Calculated properties

Q: What does GGA-PBEsol give for an aluminum-for-zinc substitution (site 7 of 7) in MgZn$_{7}$O$_{8}$ (space group P3m1, trigonal) (site fraction 1/21)?
A: The unit cell dimension a is 3.241 angstrom, the c-axis length is 20.74 angstrom, the average nearest-neighbor distance at the 4-coordinate dopant site is 1.807 angstrom and the ΔV$_{atom}$/V$_{atom}$ is -0.007 %.